Simulation summary

Q: What does Eliashberg theory (on r²SCAN's linear response, with PBEsol's spin-orbit correction) give for Y3PtO [Cmcm]?
A: The coherence length without defects in r2SCAN, with any correction for spin-orbit coupling is 211 nm, the product of λ and the phonons' mean square energy in r2SCAN, with any correction for spin-orbit coupling is 129 meV² and the logarithmic mean energy of the phonons that couple in r2SCAN, with any correction for spin-orbit coupling is 10.7 meV.

Q: What does DFT-r2SCAN give for the (10-11) surface of PrAgAl2 [R-3m]?
A: The surface energy is 1.2 J/m².